La₂Y₃Bi₄Sb (Imm2, no. 44); SCAN (remark: doubtful: it includes the strain energy of another functional's geometry); excess enthalpy over a mechanical mixture of Immm La₅Bi₄Sb and Immm Y₅Bi₄Sb 17.85 meV per atom